DFT results

amorphous SiO2 terminated with free OH groups at 1.4 per nm², etch step (*O)3Si(OH) + HCl(g) → (*O)3SiCl + H2O(g) (HCl replacing OH), Si center with Si-O distances of 1.62, 1.63, 1.65 and 1.66 Å before reaction, 1.62 Å bond cleaved, 1.45 nm² simulation cell / HSE06-D3(BJ)//r²SCAN+rVV10 with a ωB97M-V cluster correction (remark: r2SCAN+rVV10 missed its lab check on barriers; one patch of a glass that a learned potential made; one site of one small amorphous model; the surface is metastable, as it has a lower form) / activation barrier relative to the adsorbed reactants 1.15 eV / ETS (relative to separated reactants) 0.79 eV / reverse activation energy relative to the adsorbed products 0.73 eV
Si(111), with one H on each top Si atom, etch step (*Si)GeH(OH)2 + H2O(g) → *SiH + GeH(OH)3(g) (H2O breaking the last Ge-Si back bond), 1.15 nm² cell / RPBE//r²SCAN+rVV10 (remark: r2SCAN+rVV10 missed its lab check on barriers) / activation barrier relative to the adsorbed state 1.69 eV / ETS relative to the separated reactants 1.59 eV / reverse activation energy from the adsorbed products 1.59 eV